First-principles data

The point defect Cd(Ga) (site 1 of 3) in InGa6Sb7 in P1, no. 1 (sublattice concentration 1/12) was studied in optB88-vdW (remark: doubtful: it includes the strain energy of another functional's geometry), where its substitution energy equals 0.6 eV.